Simulation summary

compound; system; functional; remark; nuclear quadrupole coupling constant C_Q of ¹⁷O [MHz]
a-InGaZnO4 at a low density of 5.24 g/cm³; O atom (bonded to 1 In, 1 Ga and 1 Zn at 1.85 to 2.21 Å), defect-free quenched configuration #6; HSE06 on r2SCAN geometries; "such values missed their lab check; a learned potential made the glass"; 5.07